Calculated properties

Compound & Symmetry & Theory & Remark & Harmonic mean of the directional hole effective masses [mₑ] \\
\hline
Cs2KRbTe2 & P-4m2 & r2SCAN+rVV10 & doubtful & 2.072 \\